Computed values

According to vdW-DF-cx, cubic CsRb3Cl4 (cesium rubidium chloride) [No. 229] has an energy of formation of -2.40 eV per atom.
According to PET-OMAD-S (machine-learned potential), monoclinic Bi4Se4IBr3 [No. 6] has an elastic Debye temperature of 99.72 K.
At the DFT (r2SCAN) level, hexagonal Sr4Al3GaGe4 (strontium aluminum gallium germanide) [No. 187] shows a density of states within about 0.4 eV of the Fermi level of 0.378 states/eV per atom.
According to DFT (r2SCAN), FeTeSe [Pmn21] has a hole mass (harmonic mean over directions) of 0.537 m_e and an energy of mixing from FeTe2 and FeSe2 in the Pnnm structure of 24.83 meV/atom.
At the RPBE level, hexagonal Co-Cu compound CoCu(10-10) surface [No. 194] (4.3 Å thick layer) shows a net moment of 0.88 μB per atom.
At the DFT-PBEsol level, a (11-20) film of TlPb (about 10 Å thick ({110} on the underlying cubic axes)) shows a work function of 3.78 eV.
According to DFT-PBEsol, rhombohedral In3GaO6 (indium gallium oxide) [No. 146] has an energy of mixing from In2O3 and Ga2O3 in the R-3c structure of 19.14 meV/atom.
At the DFT (r2SCAN) level, a neutral vacant In site (site 2 of 2) in triclinic InGaAlSb3 (indium gallium aluminum antimonide) [No. 1] (24 atoms per supercell) shows a mean outward shift of the defect site's first shell of neighbours of -0.292 Å and a largest shift of a host atom of 0.360 Å.
At the DFT (LDA) level, Mg2TiGeO6 [R3] shows a mean electron mass of 1.33 electron masses.
According to PBE+D3(BJ), neutral S on the Se site (site 5 of 7) in monoclinic W2Mo2SSe7 [No. 8] (24-atom supercell, elemental reference states) has a defect formation energy of -0.51 eV.
At the r2SCAN+SOC level, a neutral vacant Nb site in orthorhombic HfNbN2 (hafnium niobium nitride) [No. 51] (32 atoms per supercell) shows a density of states within about 0.4 eV of the Fermi level of 0.378 states/eV per atom.
According to EAM (force field), hexagonal Ni-Ag compound NiAg [No. 187] has a volume of 14.5 Å³ per atom.
At the hybrid DFT (HSE06) level, a sheet of HfSSe shows an ionization potential of 6.25 eV.
According to hybrid DFT (HSE06), Se-site I (site 1 of 3) in a sheet of antimony(III) selenide (doped with 5.56% iodine) (remark: doubtful) has a calculated widest gap near the Fermi level of 0.917 eV.
At the DFT (LDA) level, a sheet of MnI2 [P-3m1] (2 layers) (remark: not the ground state) shows an electron affinity of 4.75 eV.
At the DFT (LDA) level, orthorhombic PtPdGe2 (platinum palladium germanide) [No. 31] shows a density of states within about 0.2 eV of the Fermi level of 0.256 states/eV per atom.
According to AM05, rhombohedral SnGeSeTe [No. 160] has a calculated smallest direct gap of 0.248 eV.
According to DFT (r2SCAN), a sheet of InSb2Se4Br has a calculated band gap of 1.49 eV.
At the rSCAN level, a free-standing 2D crystal of ZrTiPt2Se4Te4 (remark: doubtful) shows an electron affinity of 4.64 eV.
At the vdW-DF2 level, rhombohedral TiAlGa2O6 (titanium aluminum gallium oxide) [No. 146] (remark: doubtful: it includes the strain energy of another functional's geometry) shows an energy of mixing from AlGa3O6 and Ti3AlO6 in the R3 structure of 38.07 meV/atom.
At the SCAN level, tetragonal Y3InP3N [No. 123] (remark: doubtful: it includes the strain energy of another functional's geometry) shows an energy of mixing from Y3InN4 and Y3InP4 in the Pm-3m structure of 235.6 meV/atom.
At the DFT-PBEsol level, O-site N in ceria (cerium(IV) oxide) (doped with 25% nitrogen) shows a net spin moment of the cell of 1 μB and a largest spin moment on one atom of 0.350 μB.
According to DFT-PBEsol, aluminium antimonide has a longitudinal speed of sound in a polycrystal of 4.683 km/s, a transverse speed of sound in a polycrystal of 2.615 km/s and an elastic Debye temperature of 281.0 K. In experiments on AlSb (F-43m), the longitudinal speed of sound is 4.85 km/s (298 K), the transverse speed of sound is 2.84 km/s and the Debye temperature is 295 K (sphalerite, 300 K).
At the DFT (r2SCAN) level, monoclinic GeSnO4 [No. 14] shows an energy of formation of -1.81 eV per atom.
According to mBJ, rhombohedral Al2InGaO6 (aluminum indium gallium oxide) [No. 146] (remark: doubtful) has a hole mass (harmonic mean over directions) of 2.132 m_e.
At the DFT-PBEsol level, IrPtRh2Ni2Al6 [I4mm] (remark: doubtful: it includes the strain energy of another functional's geometry) shows an energy of formation of -0.86 eV per atom.
According to DFT (r2SCAN), As substituting for Bi (site 6 of 6) in GaAlBi2 [P1] (1 in 12) has a substitution energy of -0.82 eV.
According to DFT-PBE, Sb8Te3Se3 [C2/m] has a volume of 31.2 Å³ per atom.
At the DFT (r2SCAN) level, tetragonal Tl3InS4 (thallium indium sulfide) [No. 97] (remark: doubtful: the cell and its end members may not have kept one structure) shows an energy of mixing from TlS and InS in the I4/mcm structure of 118.5 meV/atom.
According to DFT (r2SCAN), KLiTaNbO6 [R3] (remark: doubtful) has a hole mass (harmonic mean over directions) of 1.982 m_e.
According to DFT (LDA), orthorhombic SnGeSSe [No. 26] has an energy of formation of -0.34 eV per atom.
According to MACE-MPA-0 (machine-learned potential), R-manganese(IV) oxide(100) surface (18.1 Å thick layer) (remark: not the ground state) has a surface energy of 0.86 J/m².